transition state for the gas-phase protolysis reaction CrO₂Cl₂ + HCOOH → CrO₂(HCOO)Cl + HCl, reaction path with 2S+1 = 1 by ωB97X-D3(BJ) => Cr-Cl distance (breaking bond) 2.67 Å, Cr-Cl Mayer bond order (breaking bond) 0.47, H-O distance (breaking bond) 1.35 Å, H-O Mayer bond order (breaking bond) 0.29, Cr-O distance (forming bond) 1.90 Å, Cr-O Mayer bond order (forming bond) 0.60
gaseous CrCl⁺, quintet, cation of: chromium monochloride by ωB97X-D3(BJ) => Cr-Cl distance 2.107 Å
pre-abstraction complex for CrO₂Cl₂ + H → CrO₂Cl + HCl (gas phase), total electron spin 1/2 by ωB97X-D3(BJ) => Cr-Cl distance (bond that the reaction breaks) 2.11 Å, Cr-Cl Mayer bond order (bond that the reaction breaks) 1.05, H-Cl distance (bond that the reaction forms) 5.21 Å, H-Cl Mayer bond order (bond that the reaction forms) 0.00
gaseous CrCl⁻, septet, anion of: chromium monochloride by ωB97X-D3(BJ) (remark: a ground state's spin is unsure) => Cr-Cl distance 2.411 Å